Computed values

DFT-PBEsol gives W_{Ti} in GaTi2 in I4/mmm (1 out of 18) a substitution energy E_sub of 0.7 eV.
rev-vdW-DF2 predicts that Ta_{Zr} (next to 6 S) in Zr3S3Se2Te in P3m1 (1 out of 12) (remark: doubtful: it includes the strain energy of another functional's geometry) has a substitution energy E_sub of 2.2 eV.
DFT-HSE06 gives Zr_{Nb} in AlCu3Nb2 in P63/mmc (1 out of 12) a substitution energy E_sub of -0.4 eV.
r2SCAN+D4+SOC gives Ga_{Hg} in HgKC2N2I in Cmcm (1 out of 6) (remark: doubtful: it includes the strain energy of another functional's geometry) a substitution energy E_sub of 0.6 eV.
DFT-PBEsol gives Si_{Al} (next to 7 Al, 3 Ir and 1 V) in Al8Ir2V in Immm (1 out of 32) a substitution energy E_sub of 0.2 eV.
DFT-r2SCAN predicts that Fe_{Pd} in L12 SnPd3 (1 out of 24) (remark: doubtful) has a substitution energy E_sub of 1.1 eV.
DFT-PBEsol predicts that Ga_{B} in Co2ZrBSi in I4mm (1 out of 5) has a substitution energy E_sub of 1.2 eV.
MACE-MPA-0 (machine-learned potential) gives Se_{Si} in beta-magnesium silicide (1 out of 16) a substitution energy E_sub of -1.5 eV.
DFT-HSE06 gives N_{Se} in stannite copper cadmium germanium selenide in I-42m (1 out of 16) a substitution energy E_sub of 3.0 eV.
MACE-MPA-0 (machine-learned potential) predicts that N_{O} (site 2 of 3) in Li2NaAsO4 in Pmn21 (1 out of 16) has a substitution energy E_sub of 4.8 eV.
DFT-PBEsol gives Al_{Si} (site 5 of 8) in GeSi4C2 in Cm (1 out of 24) a substitution energy E_sub of 0.6 eV.
r2SCAN+SOC predicts that Cl_{S} (site 1 of 3) in a sheet of WTaS3Se (1 out of 18) (remark: doubtful: it includes the strain energy of another functional's geometry) has a substitution energy E_sub of -0.2 eV.